Computed values

formula; symmetry; system; functional; longest distance from Ir to its first shell of neighbours [Å]; mean transverse strain [%]
monoclinic iridium dinitride; P2_1/c; +0.5% uniaxial strain parallel to [010]; HSE06 hybrid DFT; 2.120; -0.056